First-principles data

| Compound | Case | Functional | Remark | Mixing enthalpy ΔH_mix with respect to GaS and InS in the same 2D structure [meV atom⁻¹] |
|---|---|---|---|---|
| ordered In0.5Ga0.5S | nanosheet | LDA (VWN) | doubtful: it includes the strain energy of another functional's geometry | 12.61 |
| InGa3S4 | sheet | SevenNet-0 (machine-learned potential) | - | 10.59 |